{"formula": "wurtzite-derived BeSiN2", "case": "Nb_Si center, 1 in 8", "xc": "HSE06", "substitution energy E_sub [eV]": 3.5}
{"formula": "rock-salt TiN", "sg": "Fm-3m", "case": "Ce substituting for Ti, 1 in 16", "xc": "SevenNet-0 (machine-learned potential)", "substitution energy E_sub [eV]": 2.0}
{"formula": "ordered In0.125Ga0.875P0.75Sb0.25", "sg": "Pm", "case": "Te_Sb center (next to 3 Ga and 1 In), 1 in 4", "xc": "r2SCAN", "remark": "doubtful", "substitution energy E_sub [eV]": 0.4}
{"formula": "YAl6", "sg": "P4/nbm", "case": "Sr_Y center, 1 in 4", "xc": "MACE-MPA-0 (machine-learned potential)", "substitution energy E_sub [eV]": 0.9}
{"formula": "Ba2SrTaO6", "sg": "P2_1/c", "case": "Na_Sr center, 1 in 4", "xc": "r2SCAN+SOC", "remark": "doubtful: it includes the strain energy of another functional's geometry", "substitution energy E_sub [eV]": 4.6}
{"formula": "AsP", "case": "Zn_As center in a sheet, 1 in 16", "xc": "PBEsol", "substitution energy E_sub [eV]": 1.0}
{"formula": "θ-Al2O3", "sg": "C2/m", "case": "Mo_Al center (6-fold site), 1 in 12", "xc": "HSE06", "substitution energy E_sub [eV]": 4.4}
{"formula": "RbNaS", "sg": "P4/nmm", "case": "Pb substituting for Na, 1 in 8", "xc": "PBEsol+D3(BJ)", "remark": "doubtful: it includes the strain energy of another functional's geometry", "substitution energy E_sub [eV]": 3.1}
{"formula": "HfSn3S5Se3", "sg": "Cm", "case": "I_Se center (site 2 of 3), 1 in 6", "xc": "LDA", "remark": "doubtful: it includes the strain energy of another functional's geometry", "substitution energy E_sub [eV]": -0.5}
{"formula": "cubic perovskite KTaO3", "case": "Cs_K center, 1 in 8", "xc": "HSE06", "remark": "doubtful: it includes the strain energy of another functional's geometry", "substitution energy E_sub [eV]": 1.7}
{"formula": "Sr3AsClBr2", "sg": "P4/mmm", "case": "Se_Br center, 1 in 8", "xc": "MS0", "remark": "doubtful: it includes the strain energy of another functional's geometry", "substitution energy E_sub [eV]": 1.8}
{"formula": "MgZn2Te3", "sg": "P21", "case": "Au substituting for Zn (site 1 of 2), 1 in 8", "xc": "SevenNet-l3i5 (machine-learned potential)", "substitution energy E_sub [eV]": 1.1}